Computed values

* Sr2Ag3Al5 in Ibam: r2SCAN avg. Bader vol. (Sr) 19.4 Å^3, avg. Bader vol. (Ag) 30.0 Å^3, avg. Bader vol. (Al) 18.1 Å^3
* La2Zn2Zr3 in R3m: r2SCAN avg. Bader vol. (La) 25.1 Å^3, avg. Bader vol. (Zr) 24.6 Å^3, avg. Bader vol. (Zn) 24.6 Å^3